{"formula": "Sc6Se5S", "sg": "C2/m", "xc": "DFT (r2SCAN)", "color coordinate L*": 72, "CIE a*": -1, "CIE b*": 46, "chroma C*": 46}
{"formula": "YPt2Zn9", "sg": "I41/amd, tetragonal", "xc": "DFT (r2SCAN)", "color coordinate L*": 82, "CIE a*": 2, "CIE b*": 4, "chroma C*": 4}
{"formula": "Fe4CuZn4", "sg": "I4/mmm, tetragonal", "xc": "DFT (r2SCAN)", "color coordinate L*": 79, "CIE a*": 0.00, "CIE b*": 8, "chroma C*": 8}
{"formula": "Ag2AuZn7", "sg": "Cm", "xc": "DFT (r2SCAN)", "color coordinate L*": 88, "CIE a*": 0.00, "CIE b*": 1, "chroma C*": 1}
{"formula": "LaPd4Si2", "sg": "P42/mnm, tetragonal", "xc": "DFT (r2SCAN)", "color coordinate L*": 78, "CIE a*": 1, "CIE b*": 2, "chroma C*": 2}
{"formula": "Sn2BiTe", "sg": "I41/amd, tetragonal", "xc": "r2SCAN+rVV10", "color coordinate L*": 91, "CIE a*": 0.00, "CIE b*": -2, "chroma C*": 2}
{"formula": "Ca3Ni4Sn2", "sg": "C2/m, monoclinic", "xc": "DFT (r2SCAN)", "color coordinate L*": 75, "CIE a*": 2, "CIE b*": 0.00, "chroma C*": 2}
{"formula": "Pt5Zn4Ga", "sg": "P4/mmm, tetragonal", "xc": "DFT (r2SCAN)", "color coordinate L*": 79, "CIE a*": 1, "CIE b*": 7, "chroma C*": 7}
{"formula": "HgGaBr", "sg": "P3m1, trigonal", "xc": "r2SCAN+rVV10", "color coordinate L*": 70, "CIE a*": -2, "CIE b*": -4, "chroma C*": 4}
{"formula": "Ga7Al2", "sg": "P-31m", "xc": "DFT (r2SCAN)", "color coordinate L*": 98, "CIE a*": 0.00, "CIE b*": 0.00, "chroma C*": 0.00}
{"formula": "UMnAl2", "sg": "Cmcm, orthorhombic", "xc": "DFT (r2SCAN)", "color coordinate L*": 77, "CIE a*": -1, "CIE b*": 4, "chroma C*": 4}
{"formula": "Y2Pt4In3Sn", "sg": "P-4m2, tetragonal", "xc": "DFT (r2SCAN)", "color coordinate L*": 75, "CIE a*": 3, "CIE b*": 3, "chroma C*": 4}
{"formula": "Ti4ZnC2", "sg": "Cmcm, orthorhombic", "xc": "DFT (r2SCAN)", "color coordinate L*": 73, "CIE a*": 1, "CIE b*": 1, "chroma C*": 2}
{"formula": "Mg3PdPt2", "sg": "P4/mmm, tetragonal", "xc": "DFT (r2SCAN)", "color coordinate L*": 83, "CIE a*": 4, "CIE b*": 2, "chroma C*": 4}
{"formula": "Sc2VAl3", "sg": "R-3m, rhombohedral", "xc": "DFT (r2SCAN)", "color coordinate L*": 79, "CIE a*": -3, "CIE b*": 2, "chroma C*": 3}
{"formula": "Mg2Rh3As", "sg": "R-3m, rhombohedral", "xc": "DFT (r2SCAN)", "color coordinate L*": 84, "CIE a*": -3, "CIE b*": 5, "chroma C*": 5}
{"formula": "Y3Ir2Ga", "sg": "P4/mmm, tetragonal", "xc": "DFT (r2SCAN)", "color coordinate L*": 75, "CIE a*": 6, "CIE b*": 7, "chroma C*": 9}
{"formula": "CoRh4Zn2Ge", "sg": "P4/mmm, tetragonal", "xc": "DFT (r2SCAN)", "color coordinate L*": 79, "CIE a*": 1, "CIE b*": 1, "chroma C*": 2}
{"formula": "Ca2Zn4In3Ga", "sg": "P-4m2", "xc": "DFT (r2SCAN)", "color coordinate L*": 82, "CIE a*": 0.00, "CIE b*": 4, "chroma C*": 4}
{"formula": "Ca2Pt6As", "sg": "C2/m", "xc": "DFT (r2SCAN)", "color coordinate L*": 79, "CIE a*": 4, "CIE b*": 4, "chroma C*": 5}
{"formula": "LaScNiP2", "sg": "P63mc, hexagonal", "xc": "DFT (r2SCAN)", "color coordinate L*": 71, "CIE a*": -1, "CIE b*": 4, "chroma C*": 4}
{"formula": "BaAsTeO6", "sg": "P312", "xc": "DFT (r2SCAN)", "color coordinate L*": 42, "CIE a*": -4, "CIE b*": -2, "chroma C*": 4}
{"formula": "Ca6Au5Sb", "sg": "Immm, orthorhombic", "xc": "DFT (r2SCAN)", "color coordinate L*": 80, "CIE a*": -4, "CIE b*": 14, "chroma C*": 14}
{"formula": "La2Ni3RuGe4", "sg": "P-4m2, tetragonal", "xc": "DFT (r2SCAN)", "color coordinate L*": 77, "CIE a*": -1, "CIE b*": 8, "chroma C*": 8}